Computed values

Calculations on S_{Si}–Te_{Si} in c-silicon (charge state +1, total spin 1/2, point group approx. Cs) with HSE06 (remark: probably depends on the cell's size; sensitive to the k-mesh) yield a total spin population on the S atoms of 0.03 electrons, a total spin population on the Si atoms of 0.96 electrons and a total spin population on the Te atoms of 0.01 electrons.